Calculated properties

[r2SCAN+SOC] Heusler MnRu2Sb: calculated bandgap energy = 0.00 eV
[WC] B2 CuTi (Pm-3m, #221): calculated bandgap energy = 0.00 eV
[r2SCAN+D3(BJ)] Hf2TiSe6 (C2/m), +0.5% uniaxial strain along [010]: calculated bandgap energy = 0.26 eV
[hybrid DFT (HSE06)] Cu3IrAl8 (Pm-3m, #221): calculated bandgap energy = 0.00 eV
[HSE12s] C4N5S3 (P-1), at 3 GPa: calculated bandgap energy = 0.00 eV
[DFT-LDA] V2WSi6 (C222): calculated bandgap energy = 0.00 eV
[PBEsol0] Mg2Zn2Se3Te (P3m1), on the lattice of Cd2Zn2Se3Te: calculated bandgap energy = 2.15 eV
[TASK] Cl (elemental chlorine) (Cmce, #64): calculated bandgap energy = 3.53 eV
[PBEsol+D3] H2CdF4 (C2/m): calculated bandgap energy = 4.09 eV
[hybrid DFT (HSE06)] GaBi4Se7 (P-3m1, #164): calculated bandgap energy = 0.00 eV
[DFT (r2SCAN)] BaPbTiNbO6 (I4/mmm, #139): calculated bandgap energy = 0.00 eV
[PBEsol+DMFT] Ti3S4Te2 (P-3m1, #164), biaxial ε_∥ = -2.25%, (0001) plane: calculated bandgap energy = 0.00 eV
[DFT (r2SCAN)] orthorhombic MnCoSi (Pnma, #62), +2% axial strain in the [010] direction: calculated bandgap energy = 0.00 eV
[hybrid DFT (HSE06)] Ti2Fe3Al (P4/mmm, #123), +2% axial strain in the [001] direction: calculated bandgap energy = 0.00 eV
[MVS] RbKLiP (P21/m): calculated bandgap energy = 1.78 eV
[DD-RSH-CAM] NaLiMoO4 (I-4): calculated bandgap energy = 9.00 eV
[DFT (r2SCAN)] PbMgSn3Se2Te3 (Amm2, #38), biaxial ε_∥ = +0.5%, (001) plane: calculated bandgap energy = 0.38 eV
[HSE06@PBE] SiGeO4 (Cmmm, #65): calculated bandgap energy = 5.18 eV
[r2SCAN+rVV10] LaFe2Zn2C (P4/mmm, #123), same cell size and shape as LaRu2Zn2C: calculated bandgap energy = 0.00 eV
[hybrid DFT (HSE06)] CsMg3ZnBiAs2 (Pmm2, #25): calculated bandgap energy = 1.03 eV
[DFT-LDA] Hf2S2SeTe (Cm, #8), at 2 gigapascals: calculated bandgap energy = 0.00 eV
[r2SCANh] In5AlN6 (Pm, #6): calculated bandgap energy = 0.94 eV
[r2SCAN-L] Ti3Cu4SiGe (P-6), on the lattice of Hf3Cu4SiGe: calculated bandgap energy = 0.00 eV
[hybrid DFT (HSE06)] BaTi2SnO6 (P4/mmm, #123): calculated bandgap energy = 2.49 eV